compound & system & method & remark & result \\
\hline
atomic N on the Si-terminated NbSi2(10-12) surface & the most weakly bound atom of an adsorbed layer of 9.8 N atoms/nm² (10 per cell), with the others left on the surface, most stable site & rev-vdW-DF2 & the layer reconstructs the surface, and other reconstructions may be lower & maximum displacement of a substrate atom due to all N atoms in the supercell 1.32 Å; lattice distortion energy of the host per cell, induced by all N atoms together 6.25 eV \\
atomic nitrogen adsorbed on the Si–Ti-terminated (0001) surface of Ti$_5$Si$_3$ & 10.4 N/nm² adlayer (5 per cell), weakest-bound atom in its most stable position, in the presence of the other adatoms & rev-vdW-DF2 & metastable, as a structure with one of the layer's atoms under the surface lies lower & maximum displacement of a substrate atom due to all N atoms in the supercell 0.57 Å; lattice distortion energy of the host per cell, induced by all N atoms together 2.01 eV \\
P absorbed interstitially beneath the Si-terminated (021) surface of C49 TiSi$_2$ & axes a < c < b, 1.2 P atoms/nm², most stable site up to 2.37 Å deep & rev-vdW-DF2 & the real surface would probably be partly covered by its own adatoms; a host atom moved far off its site; metastable, as a structure with a displaced host atom lies over 1 eV lower & largest atomic displacement in the host lattice 1.33 Å; host-lattice strain energy 3.02 eV \\
hydrogen interstitial in the subsurface region of θ-CuAl$_2$(001) (Al-terminated) & areal hydrogen concentration 1.4 nm⁻², lowest-energy configuration with the atom in the first 2.15 Å below the surface & rev-vdW-DF2 & - & largest atomic displacement in the host lattice 0.18 Å; host-lattice strain energy 0.27 eV \\
surface-bound atomic phosphorus on tungsten (100) & P coverage 1.2 atoms/nm², lowest-energy site & rev-vdW-DF2 & - & largest atomic displacement in the host lattice 0.41 Å; host-lattice strain energy 0.37 eV \\
transition state for diffusion of H into the TiN(100) surface & Γ_H = 9.8 nm⁻² (7 atoms per cell), only the most weakly bound adatom displaced, between the most stable site 0–2.15 Å deep and the most stable site 2.15–4.3 Å deep & rev-vdW-DF2 & - & maximum displacement of a substrate atom due to all H atoms in the supercell 0.24 Å; lattice distortion energy of the host per cell, induced by all H atoms together 1.18 eV \\
subsurface interstitial S under the Ta(110) surface & 1.6 S atoms/nm², most stable site up to 2.15 Å deep & rev-vdW-DF2 & a host atom moved far off its site & largest atomic displacement in the host lattice 1.23 Å; host-lattice strain energy 2.86 eV \\
subsurface F_i in Mo(100) & 1.3 F atoms/nm², lowest-energy site 2.15–4.3 Å below the surface & rev-vdW-DF2 & - & largest atomic displacement in the host lattice 0.41 Å; host-lattice strain energy 2.07 eV \\
subsurface interstitial C in stepped Ru(10$\bar{1}$5) & areal carbon concentration 1.0 nm⁻², lowest-energy configuration with the atom in the first 2.15 Å below the surface & rev-vdW-DF2 & - & largest atomic displacement in the host lattice 0.94 Å; host-lattice strain energy 1.81 eV \\
atomic sulfur adsorbed on the Al–Rh-terminated (110) surface of RhAl & S coverage 1.3 atoms/nm², lowest-energy site & rev-vdW-DF2 & - & largest atomic displacement in the host lattice 0.17 Å; host-lattice strain energy 0.24 eV \\
subsurface S_i in Ti(0001) & areal sulfur concentration 1.9 nm⁻², lowest-energy configuration with the atom in the first 2.15 Å below the surface & rev-vdW-DF2 & magnetic, but relaxed without spin & largest atomic displacement in the host lattice 1.19 Å; host-lattice strain energy 1.83 eV \\